Calculated properties

r2SCAN+D3(BJ) gives C₆H₅FN₂ (space group No. 2) (external pressure of 4 GPa) (remark: doubtful) a hole eff. mass (directional harmonic avg.) of 4.152 m₀. DFT (PBEsol) predicts that Ag₃AuHg₂O₈ (space group No. 2) (uniaxially strained by -2% along [100]) has a hole eff. mass (directional harmonic avg.) of 2.464 m₀, an E_strain of 1.619 meV/atom and an applied uniaxial stress (σ > 0 for tension) of -1.885 GPa. vdW-DF-cx predicts that MgSnGeO5 (space group C2/c) has a hole eff. mass (directional harmonic avg.) of 2.362 m₀. DFT (PBEsol) gives Pb₄S₃Se₂Zn (space group No. 107) (constrained to the Pb₄CdS₃Se₂ lattice) (remark: doubtful: the gap is so narrow that the bands may be inverted) a hole eff. mass (directional harmonic avg.) of 0.763 m₀. r2SCAN meta-GGA predicts that AsCaHZn (space group No. 166) has a hole eff. mass (directional harmonic avg.) of 0.243 m₀. mBJ gives B₇NP₆ (space group No. 119) ((001) biaxial strain, ε_∥ = +3%, ε_⊥ = 0) a hole eff. mass (directional harmonic avg.) of 0.372 m₀. DFT (PBEsol) predicts that Ca4N2HBr (space group R-3m) (remark: doubtful) has a hole eff. mass (directional harmonic avg.) of 2.640 m₀. DFT (PBEsol) predicts that CaGa₂P₄Sr₂ (space group No. 1) (uniaxially strained by +1.5% along [100]) has a hole eff. mass (directional harmonic avg.) of 0.310 m₀, an E_strain of 0.878 meV/atom and an applied uniaxial stress (σ > 0 for tension) of 0.843 GPa.